| compound | space group | case | theory | remark | surface energy γ [J/m^2] | experiment |
|---|---|---|---|---|---|---|
| niobium vanadium oxide (NbVO5) | Cm, no. 8 | (0 1 0) surface plane, thickness t = 3.7 Å | r2SCAN+rVV10 | - | 0.69 | - |
| pyrite-type tin dioxide | Pa-3, no. 205 | (0 0 1) surface plane, thickness t = 7.7 Å | DFT-PBE | doubtful: it includes the strain energy of another functional's geometry | 1.46 | - |
| rock-salt HfN | Fm-3m | (001) surface, 13.6 Å film | PET-MAD-S 1.6 (machine-learned potential) | - | 1.43 | - |
| C11b FeAl2 | - | (1 1 0) surface plane, thickness t = 6.3 Å | PET-OMat-S (machine-learned potential) | - | 1.72 | - |
| MoPt2-type VPt2 | Immm | (001) surface, 16.9 Å film | PET-OMAD-S (machine-learned potential) | - | 2.34 | - |
| ordered SrHf0.5Ti0.5O3 | I4/m, no. 87 | (1 0 0) surface plane, thickness t = 8.5 Å | PBE+U | doubtful: it includes the strain energy of another functional's geometry | 1.22 | - |
| WC-type TaC | P-6m2 | (11-20) surface, 4.5 Å film | DFT-PBE | doubtful: it includes the strain energy of another functional's geometry | 2.71 | TaC (phase not stated): mean surface energy 1.29 J/m² (1373 K) |
| Ga2NAs | P3m1, no. 156 | (11-20) surface plane, thickness t = 3.6 Å | PW91 | doubtful: it includes the strain energy of another functional's geometry | 0.09 | - |
| Sn4GeS3Te2 | R3m | (010) surface, 8.3 Å film | MACE-MPA-0 (machine-learned potential) | - | 0.13 | - |
| elpasolite cesium sodium indium chloride | - | (1 1 0) surface plane, thickness t = 11.1 Å | DFT-PBEsol | - | 0.20 | - |
| ThRhAl intermetallic | P-62m, no. 189 | (10-10) surface plane, thickness t = 6.1 Å | DFT-r2SCAN | - | 1.51 | - |
| zirconium niobium nitride (Zr2NbN3) | P-3m1, no. 164 | (10-10) surface plane, thickness t = 11.0 Å | optB88-vdW | doubtful: it includes the strain energy of another functional's geometry | 2.70 | - |